First-principles data

| compound | case | functional | electron effective mass [mₑ] |
|---|---|---|---|
| B8 BeSe | 8 GPa | DFT (PBEsol) | 0.42 |